crystal  symmetry  theory  result
Bi3ReO8  I213  r²SCAN  m_e* 30.00 m0
tetragonal RhNiTa2  P4mm  r²SCAN  V/N 15.1 Å3/atom